Calculated properties

Within r2SCAN+rVV10//rev-vdW-DF2, atomic I coadsorbed with a pre-existing Cl adlayer (8.9 atoms nm⁻²) on Si-terminated Mo3Si(110) (cell cross-section 1.35 nm^2) (remark: the same calculation in rev-vdW-DF2 missed its lab check on clean surfaces; the layer rearranges into a higher form than its reference, and a lower one may exist) is found to have an E_ads (negative if bound) of -1.15 eV and a coverage-induced change in adsorption energy from the clean surface (positive if weaker) of 1.40 eV.

Within RPBE//rev-vdW-DF2, the Al(CH3)3/RhAl(110) adsorption system (Al/Rh-terminated, 3.0 PF3/nm² preadsorbed) (cell cross-section 1.01 nm^2) (remark: the same calculation in rev-vdW-DF2 missed its lab check on clean surfaces; a bond is so stretched that an adsorbate may be little more than its pieces; an adsorbed state may be short-lived) is found to have an E_ads (negative if bound) of 0.42 eV and a coverage-induced change in adsorption energy from the clean surface (positive if weaker) of 0.84 eV.

O2 adsorbed on Ir(111) with a precoverage of 7.8 CO nm⁻² (cell cross-section 1.03 nm^2) was studied in r2SCAN+rVV10//rev-vdW-DF2 (remark: the same calculation in rev-vdW-DF2 missed its lab check on clean surfaces), where its E_ads (negative if bound) equals -1.30 eV and its coverage-induced change in adsorption energy from the clean surface (positive if weaker) equals 0.24 eV.

Within rev-vdW-DF2, atomic Cl coadsorbed with a pre-existing I adlayer (6.5 atoms nm⁻²) on Si-terminated TaSi2(10-12) (cell cross-section 1.53 nm^2) (remark: this method missed its lab check on clean surfaces; the surface itself rearranges; the search may have missed a lower arrangement of the layer) is found to have an E_ads (negative if bound) of -2.81 eV and a coverage-induced change in adsorption energy from the clean surface (positive if weaker) of 0.81 eV.

Within HSE06-D3//r2SCAN+rVV10, Hf(NMe2)4 adsorbed on fluorinated MgO(111), with 13.1 bridging F per nm² (coverage 1.09 per nm², intact) (remark: not checked against measurements; a dense layer's value rather than a lone molecule's) is found to have an adsorption energy E_ads (negative = exothermic) of -0.95 eV.

Within RPBE//rev-vdW-DF2, CH2CCH2 adsorbed on a silicon-terminated NiSi2(111) slab precovered with 15.6 nickel atoms per nm² (cell cross-section 1.15 nm^2) (remark: the same calculation in rev-vdW-DF2 missed its lab check on clean surfaces) is found to have an E_ads (negative if bound) of -0.53 eV and a coverage-induced change in adsorption energy from the clean surface (positive if weaker) of 0.65 eV.

the NO adsorption complex on clean Cu(100) (molecular adsorbate, areal density 0.99 nm⁻²) was studied in RPBE (remark: the same calculation in r2SCAN+rVV10 missed its lab check), where its adsorption energy E_ads (negative = exothermic) equals -0.82 eV.

CH3CH(CH3)NCHCH3 on the (101) face of Al/Cu-terminated θ-CuAl2 was studied in RPBE//rev-vdW-DF2 (remark: the same calculation in rev-vdW-DF2 missed its lab check), where its E_ads (negative if bound) equals -0.01 eV and its formation energy relative to CH4(g), NH3(g) and H2(g) equals 5.23 eV.

H2 adsorbed on Al-terminated NiAl(100) was studied in r2SCAN+rVV10//rev-vdW-DF2 (remark: the same calculation in rev-vdW-DF2 missed its lab check), where its E_ads (negative if bound) equals -0.03 eV.

chd adsorbed on Al/Ru-terminated RuAl(110) (chd: 1,3-cyclohexadiene) was studied in r2SCAN+rVV10//rev-vdW-DF2 (remark: the same calculation in rev-vdW-DF2 missed its lab check; the slab's lower magnetic state isn't used), where its E_ads (negative if bound) equals -2.31 eV and its ΔE_form (ref. CH4(g) and H2(g)) equals 5.09 eV.

SiCl4 adsorbed on Si-terminated CoSi2(111) precovered with 1.8 PF3 per nm² (1.12 nm² cell) was studied in r2SCAN+rVV10//rev-vdW-DF2 (remark: the same calculation in rev-vdW-DF2 missed its lab check on clean surfaces), where its E_ads (negative if bound) equals -0.51 eV and its coverage-induced change in adsorption energy from the clean surface (positive if weaker) equals -0.09 eV.

Within HSE06-D3//r2SCAN+rVV10, Ta(NMe2)5 adsorbed on Si(111), with one Cl on each top Si atom (molecular adsorbate, areal density 0.87 nm⁻²) (remark: not checked against measurements; the gap nearly closes, so it's sensitive to the cell and method) is found to have an adsorption energy E_ads (negative = exothermic) of -0.69 eV.